Simulation summary

## AcNaS₂(001) slab in No. 141
r²SCAN results
E_vac − E_VBM: 4.67 eV

## Ga₃SiCN₃ in No. 6, Bi substitutional on Si (Bi_{Si})
the study of a defect (r2SCAN, against HSE06's band edges) results
defect formation energy (DFE) with EF at the center of the band gap, under defect-favoring growth conditions: 5.05 eV

## Zr16CoSi7 in I422
r²SCAN results
crystal density: 6.13 g/cm3
decomposition energy ΔEd (compound minus competing phases): 29 meV/atom
cohesive energy of the solid: 6.07 eV/atom
electronic density of states at the Fermi level N(EF): 0.63 per eV per atom

## Ga₂₇As₂₆N in No. 1
r²SCAN results
heat of formation: -0.43 eV/atom

## Bi₃Pb₅(103) slab in No. 140
r2SCAN+rVV10 results
workfunction: 3.96 eV

## AlTa₃C₂ MAX phase
GGA-PBEsol results
crystal density: 12.60 g/cm3
decomposition energy ΔEd (compound minus competing phases): -14 meV/atom
electronic density of states at the Fermi level N(EF): 0.08 per eV per atom
measured: density 12.2 g/cm³ (theoretical density from lattice parameters)

## W₇NbTa₂₄ in No. 225
r²SCAN results
crystal density: 17.01 g/cm3
decomposition energy ΔEd (compound minus competing phases): 24 meV/atom
cohesive energy of the solid: 7.94 eV/atom
electronic density of states at the Fermi level N(EF): 1.06 per eV per atom

## In₂Te₃ in No. 164
r2SCAN+rVV10 results
rigidity modulus: 13 GPa
elastic modulus: 35 GPa

## ScAuO₂ in No. 194
r2SCAN+U+rVV10 results
magnetization M: 0.00 μB per atom

## AgMn₈Sr₈Na₇H₄₈ in No. 8
r²SCAN results
average volume per atom: 11.2 Å³/atom

## BiTaO4 in P-1, interstitial Fe
the study of a defect (r2SCAN, against HSE06's band edges) results
defect formation energy (DFE) with EF at the center of the band gap, under defect-favoring growth conditions: 1.57 eV
formation energy of the interstitial with the Fermi level at midgap, referenced to the pure element: 0.98 eV

## GaNi₄Y₂Ge₃ in No. 115
r2SCAN+rVV10 results
crystal density: 7.46 g/cm3
decomposition energy ΔEd (compound minus competing phases): -24 meV/atom
cohesive energy of the solid: 5.09 eV/atom
electronic density of states at the Fermi level N(EF): 0.54 per eV per atom